wurtzite GaN (space group P63mc), N on Ga's site, charge +3, Cs symmetry / HSE06 at r2SCAN's lattice / shortest N–N bond length at the defect: 1.293 Å
rhombohedral lanthanum aluminate, nitrogen–nitrogen complex (N(O)–N(O)), charge state +3, C1 symmetry / HSE06 at r2SCAN's lattice / N-N bond distance at the defect site: 1.171 Å
wurtzite AlN (space group P63mc), Y on Al's site next to interstitial N, charge +3, C1 symmetry / RPBE at r2SCAN's lattice (remark: the structure may be metastable in r2SCAN) / shortest N–N bond length at the defect: 1.261 Å